Simulation summary

When NiAg2Cu3Sn6 (P3m1) is calculated with GGA-PBEsol, the mean atomic volume is 19.3 Å³/atom.